Computed values

diamond cubic Si (Fd-3m), vacancy of Si next to interstitial O, charge +1, spin 1/2, about C2v symmetry, nucleus: Si with 4 Si at 2.36 Å, 5.74 Å from the atom with the most spin, mean of 4 alike / DD-PBE0 on HSE06 geometries (remark: the isotropic part lacks core polarization) / Fermi-contact hyperfine coupling a for silicon-29 -10.7 MHz / silicon-29 dipolar hyperfine coupling constant (A∥ − A_iso)/2 -1.48 MHz
3C-SiC (F-43m), vacancy of C next to interstitial H, 3C polytype, charge 0, spin 1/2, about C2v symmetry, nucleus: Si with 4 C at 1.89 Å, 3.01 Å from the atom with the most spin, mean of 2 alike / DD-PBE0 on HSE06 geometries (remark: the isotropic part lacks core polarization) / Fermi-contact hyperfine coupling a for silicon-29 -21.4 MHz / silicon-29 dipolar hyperfine coupling constant (A∥ − A_iso)/2 -2.16 MHz